rev-vdW-DF2//r2SCAN+rVV10 run on amorphous SiO2 with 4.1 OH per nm², reaction O-[C5H13O2Si]* + Hf(MeCp)2Me(OMe) → O-Hf(MeCp)2(OMe)* + [C5H13O2Si]Me (Hf(MeCp)2Me(OMe) = methoxo(methyl)bis(methylcyclopentadienyl)hafnium) at a full inhibitor layer of trimethoxy(propyl)silane (bound by Si(nPr)(OMe)3 + H* → SiC5H13O2* + CH4O; 2.8 per nm²), less one molecule per cell,, 1.45 nm² cell (remark: not checked against measurements; a spectator ligand has slipped on or left its metal; one patch of a glass that a learned potential made; the slab has a lower form) finished: reaction energy (from the separated reactants to the adsorbed products) = 0.39 eV